Computed values

B11 TiAg [P4/nmm]; r2SCAN meta-GGA; B_0 115 GPa
DyRu2Si2 [I4/mmm]; r2SCAN meta-GGA; B_0 163 GPa
HfTi2S6 [P-31m]; r²SCAN+rVV10; B_0 41 GPa
Fe3Rh2Pt [P4/mmm]; r2SCAN meta-GGA; B_0 214 GPa
C20H22N2NiO10S2 [P-1]; r²SCAN+rVV10; B_0 21 GPa
Y3Tl5 [Cmcm]; r2SCAN meta-GGA; B_0 60 GPa
Mg5In [Amm2]; r2SCAN meta-GGA; B_0 42 GPa
Ca4Hf4O11 [Pm]; r2SCAN meta-GGA; B_0 148 GPa